Computed values

Crystal & Symmetry & System & Functional & Remark & ²⁹Si isotropic hyperfine coupling constant [MHz] & Anisotropic part b of the silicon-29 hyperfine interaction (where A∥ = a + 2b) [MHz] \\
\hline
diamond cubic Si & Fd-3m & interstitial Ta, charge 0, spin 1/2, about C3v symmetry, nucleus: Si with 4 Si at 2.35 to 2.48 Å and 1 Ta at 2.73 Å, 2.73 Å from the atom with the most spin, mean of 3 alike & DD-PBE0 on HSE06 geometries & sensitive to the k-mesh; the isotropic part lacks core polarization & -5.39 & -8.76 \\